Within PET-OMat-S (machine-learned potential), CSi4 (space group C2/m) is found to have a V/N of 14 Å³ per atom.
The point defect Bi_Nb (next to 2 S and 4 Se) in NbSSe (space group Pm) (doped with 8.33% bismuth) was studied in r2SCAN+D3(BJ), where its D(E) averaged from about 0.4 eV below to about 0.4 eV above EF equals 0.473 states/eV per atom.
The (11-20) surface of HgGaAlO4 (space group R3m) (6.3 Å film) was studied in LDA (remark: doubtful: it includes the strain energy of another functional's geometry), where its surface energy per unit area equals 1.1 J/m2.
Within PBE, PtIn2 (space group Fm-3m) is found to have a unit-cell edge length a of 6.460 angstrom, a ρ_calc of 10.46 g/cc, a ⟨dNN⟩ of 2.797 angstrom and a smallest interatomic separation of 2.797 angstrom. Experiment gives PtIn2 (Fm-3m) a = 6.366 Å (cubic) and a density of 10.94 g/cm³ (damiaoite, given as specific gravity).
A free-standing 2D crystal of ordered Sn0.75Si0.25S2 (space group C2/m) (N = 2 layers) was studied in PBE+D3(BJ), where its electron affinity χ equals 5.3 eV.
Within PBE, perovskite LaScO3 (001) (5.6 Å thick film) is found to have an IP of 5.5 eV.
Within PBE, WTi3C4 (11-20) (space group R-3m) (6.1 Å thick film) is found to have a D(E) averaged from about 0.2 eV below to about 0.2 eV above EF of 0.408 states/eV per atom.
VPdNi2Ge2 (space group P4mm) was studied in MS2, where its D(E) averaged from about 0.4 eV below to about 0.4 eV above EF equals 0.760 states/eV per atom.
Within r²SCAN, TiSi (100) (space group Cmmm) (7.2 Å thick film) is found to have a D(E) averaged from about 0.2 eV below to about 0.2 eV above EF of 0.611 states/eV per atom.
Within SCAN, ordered Ga0.5Al0.5P (100) (space group P-4m2) (17.5 Å thick film) is found to have an electron affinity χ of 4.4 eV.
Within r²SCAN, ScPdZn (100) (space group Cmcm) (8.5 Å thick film) is found to have a D(E) averaged from about 0.2 eV below to about 0.2 eV above EF of 0.671 states/eV per atom.
Na6SbBi (11-20) (space group P-6m2) (8.0 Å thick film) was studied in LDA, where its E_vac − EF equals 3.8 eV.